DFT results

pristine W(110), surface W atom (bonded to 10 W, and to O and C of the adsorbate; level with the adsorbate-free surface's top heavy atom; one of 2 alike) beside intact adsorbed CoCp(CO)2, coverage 0.88 per nm² by RPBE ΔSCF on r2SCAN+rVV10 geometries (remark: its lab check passed, but had no case like this; at best metastable, as a reacted form is lower) => core-level W 4f7/2 binding energy (from the Fermi level, calibrated to one measured line) 31.47 eV, core-level W 4f7/2 binding-energy shift (relative to the substrate's own line) 0.07 eV